Calculated properties

DFT-PBEsol gives CsRbAs₂O₅ [P1, No. 1] a formation energy of -1.6 eV atom⁻¹.